First-principles data

At the rev-vdW-DF2//r2SCAN+rVV10 level, Mo(C₆H₆)₂ on clean monoclinic WO₃(001) (intact molecule, surface coverage 0.92 nm^-2) (remark: not checked against measurements; the gap nearly closes, so it's sensitive to the cell and method) shows an energy of adsorption, negative when adsorption is favorable of -1.90 eV. At the rev-vdW-DF2 level, MoCl₅ on Si-terminated tetragonal MoSi₂(112) with 3.2 N(CH₃)₂ nm⁻² preadsorbed (slab area 1.24 × 10⁻¹⁴ cm² per cell) (remark: this method missed its lab check on clean surfaces) shows an Ead (negative = bound) of -2.42 eV. At the rev-vdW-DF2//r2SCAN+rVV10 level, Hf(NMe2)4 adsorbed on fluorinated bixbyite In2O3(111), with 10.1 F per nm² (coverage 0.56 per nm², intact) (remark: not checked against measurements; the gap nearly closes, so it's sensitive to the cell and method; one of several forms of this termination; a bond of the surface opens) shows an energy of adsorption, negative when adsorption is favorable of -2.77 eV. At the rev-vdW-DF2 level, CH3 adsorbed on Ru/Si-terminated CsCl-type RuSi(110) precovered with 3.1 PF3 per nm² (slab area 0.97 × 10⁻¹⁴ cm² per cell) (remark: this method missed its lab check on clean surfaces) shows an Ead (negative = bound) of -1.79 eV and an adsorption energy difference from the bare surface (positive if weaker) of 0.05 eV.